Computed values

Mn4B3C (Pm) | r2SCAN meta-GGA | crystal density: 6.65 g cm⁻³ | decomposition energy ΔEd (compound minus competing phases): 121 meV per atom | cohesion energy: 5.13 eV atom⁻¹ | density of states at the Fermi energy: 0.42 per eV per atom
LaAu2Bi (P63/mmc) | r2SCAN meta-GGA | crystal density: 12.13 g cm⁻³ | decomposition energy ΔEd (compound minus competing phases): 1 meV per atom | cohesion energy: 4.06 eV atom⁻¹ | density of states at the Fermi energy: 0.26 per eV per atom
Mn2NiGe (P4/mmm) | r2SCAN meta-GGA | crystal density: 7.66 g cm⁻³ | cohesion energy: 3.97 eV atom⁻¹ | density of states at the Fermi energy: 0.572 per eV per atom
MnReBr6 (P-31m) | r2SCAN+U | crystal density: 4.67 g cm⁻³ | decomposition energy ΔEd (compound minus competing phases): -1 meV per atom
NiCoF6 (P21/c) | r2SCAN+U | crystal density: 4.29 g cm⁻³ | decomposition energy ΔEd (compound minus competing phases): 18 meV per atom
ScWB3 (Cmcm) | r2SCAN meta-GGA | crystal density: 8.74 g cm⁻³ | cohesion energy: 6.84 eV atom⁻¹ | density of states at the Fermi energy: 0.16 per eV per atom
ZrBe2 (P6/mmm) | r2SCAN meta-GGA | crystal density: 4.43 g cm⁻³ | decomposition energy ΔEd (compound minus competing phases): 23 meV per atom | cohesion energy: 4.62 eV atom⁻¹ | density of states at the Fermi energy: 0.56 per eV per atom; vs measured: density 4.429 g/cm³ (X-ray density)
Pt2RhSe6 (P-31m) | r2SCAN meta-GGA | crystal density: 8.58 g cm⁻³ | decomposition energy ΔEd (compound minus competing phases): 13 meV per atom | cohesion energy: 4.02 eV atom⁻¹ | density of states at the Fermi energy: 0.24 per eV per atom
YUAs2 (R-3m) | r2SCAN meta-GGA | crystal density: 7.90 g cm⁻³ | decomposition energy ΔEd (compound minus competing phases): -9 meV per atom | cohesion energy: 5.35 eV atom⁻¹ | density of states at the Fermi energy: 0.27 per eV per atom
Mg3V2O5 (R3m) | r2SCAN+U | crystal density: 4.40 g cm⁻³ | decomposition energy ΔEd (compound minus competing phases): 8 meV per atom
YCrO4 (I41/amd) | r2SCAN+U | crystal density: 4.31 g cm⁻³ | decomposition energy ΔEd (compound minus competing phases): -8 meV per atom
K2MnCl5 (Pnma) | r2SCAN+U | crystal density: 2.48 g cm⁻³ | decomposition energy ΔEd (compound minus competing phases): 20 meV per atom
TaTcTe4 (Pmmn) | r2SCAN+rVV10 | crystal density: 8.37 g cm⁻³ | decomposition energy ΔEd (compound minus competing phases): -7 meV per atom | cohesion energy: 4.54 eV atom⁻¹
ZrCdZn (P63/mmc) | r2SCAN meta-GGA | crystal density: 7.79 g cm⁻³ | cohesion energy: 2.93 eV atom⁻¹ | density of states at the Fermi energy: 0.714 per eV per atom
MnNb2S4 (Pnnm) | r2SCAN+rVV10 | crystal density: 4.99 g cm⁻³ | cohesion energy: 5.51 eV atom⁻¹; vs measured: Mn0.5NbS2 (alloy, hexagonal): density 4.71 g/cm³
KWN2 (I-42d) | r2SCAN meta-GGA | crystal density: 5.68 g cm⁻³ | decomposition energy ΔEd (compound minus competing phases): 67 meV per atom | cohesion energy: 5.14 eV atom⁻¹ | density of states at the Fermi energy: 0.44 per eV per atom